PtSi3P2 (P1, No. 1) | r2SCAN shifted to the HSE06 gap | long-wavelength refractive index: 3.88 | high-frequency relative permittivity: 15.1 | RI at 589 nm: 5.06 | zero-frequency electronic birefringence Δn(0): 0.197 | birefringence at 589 nm: 0.805 | direct-transition absorption onset at α = 1 × 10⁴ cm⁻¹: 1.75 eV
La4Cu2ZnMoO12 (C2/m, No. 12) | r²SCAN | closest Mo–O contact distance: 1.80 Å | closest Zn–O contact distance: 1.83 Å | closest Cu–O contact distance: 1.84 Å | closest La–O contact distance: 2.41 Å
Hf3Ni7Si4 (C2/m, No. 12) | r²SCAN | resistivity–mean free path product along the worst axis: 25.5 ×10⁻¹⁶ Ω m²
Mg2HfFeRh4 (P4/mmm, No. 123) | r²SCAN | ωp: 3.62 eV | Fermi-surface rms average of vF: 6.21 ×10⁵ m/s | resistivity–mean free path product (ρλ): 24.6 ×10⁻¹⁶ Ω m² | smallest intraband plasma frequency: 3.29 eV | ħω_p (max): 3.77 eV | resistivity–mean free path product along the best axis: 22.6 ×10⁻¹⁶ Ω m²
Sc2Ru12P7 (P-6, No. 174) | r²SCAN | unscreened free-carrier plasma energy ħω_p: 2.03 eV | solar absorptance αs (opaque): 45 % | fraction of daylight transmitted by a 10-nm-thick film: 18 % | average interband dielectric loss factor ε″ over the 800–2500 nm band: 34
lithium molybdate(IV) (Li2MoO3) (C2/m, No. 12) | r2SCAN+U | energy above the convex hull: 11 meV per atom | mass per unit volume: 4.67 g cm⁻³ [experiment: Li2MoO3 (α, cubic, Fm-3m): density 4.89 g/cm³ (X-ray density, X-ray diffraction)]
CaLa2Ir9 (R-3m) | r²SCAN | average interband dielectric loss factor ε″ over the 800–2500 nm band: 52
Sr2InUS6 (R3, No. 146) | r2SCAN+rVV10 | absolute local spin moment on U including SOC: 1.07 μ_B